We ran ωB97X-D3(BJ) on the precursor complex in the gas-phase ligand metathesis of WOF4 with Al(C2H5)3 giving WO(C2H5)F3 and Al(C2H5)2F (singlet) and found that its W-F distance (bond that the reaction breaks) is 1.91 Å, its W-F Mayer bond order (bond that the reaction breaks) is 0.75, its Al-C distance (bond that the reaction breaks) is 1.99 Å, its Al-C Mayer bond order (bond that the reaction breaks) is 0.96, its W-C distance (bond that the reaction forms) is 3.78 Å and its W-C Mayer bond order (bond that the reaction forms) is 0.00.